B3LYP-D4/C-PCM run on intermediate in the aqueous cleavage of the Si-H bond of Si(SiH3)2F-H (a cluster model of silicon) by OH⁻ with N(CH3)4⁺, 3 further explicit waters, etchant at 1 mol/L, its parts already together, associative path; at this point: adduct finished: Si-H distance (bond to the leaving group) = 1.480 Å, Si-O distance (new bond) = 1.717 Å, angle between the new bond and the bond to the leaving group = 98 degrees